monoclinic Sb4As3Br3 (C2/m, No. 12), ultrathin sheet, 2 layers | PBE+D3(BJ) | average nearest-neighbor distance 2.806 Å | separation of the outermost nuclei along the surface normal 16.59 Å | mean spacing of neighbouring layers 9.456 Å
InGaN2, (11-20) film, about 8 Å thick (on the ordered crystal's own axes), with Sc for the outermost In | LDA | average nearest-neighbor distance 1.938 Å | separation of the outermost nuclei along the surface normal 6.815 Å | nearest-neighbor distance between a substituted site and the rest of the film 1.980 Å
RuCuAl (F-43m), (110) surface, 4.0 Å film | r²SCAN | average nearest-neighbor distance 2.422 Å | film thickness t from the outermost nuclear positions 2.862 Å | minimum interatomic distance 2.390 Å
rhombohedral ScInN2 (R-3m, No. 166), (11-20) facet, 8.2 Å film | PBE | average nearest-neighbor distance 2.189 Å | film thickness t from the outermost nuclear positions 6.552 Å | minimum interatomic distance 2.081 Å
hexagonal NbCu (P63/mmc, No. 194), (11-20) facet, 4.0 Å film | PBEsol | average nearest-neighbor distance 2.435 Å | film thickness t from the outermost nuclear positions 3.223 Å | minimum interatomic distance 2.331 Å
rhombohedral ScNbC2 (R-3m, No. 166), (11-20) facet, 6.3 Å film | PBEsol | average nearest-neighbor distance 2.083 Å | film thickness t from the outermost nuclear positions 4.701 Å | minimum interatomic distance 2.022 Å
orthorhombic Mn2CoNiP2 (Pmn21, No. 31), (100) facet, 5.1 Å film | PBEsol | average nearest-neighbor distance 2.220 Å | film thickness t from the outermost nuclear positions 3.634 Å | minimum interatomic distance 2.120 Å
trigonal ZrTe2 (P-3m1, No. 164), ultrathin sheet, 4 layers | PBE+D3(BJ) | average nearest-neighbor distance 2.889 Å | separation of the outermost nuclei along the surface normal 23.39 Å | mean spacing of neighbouring layers 6.575 Å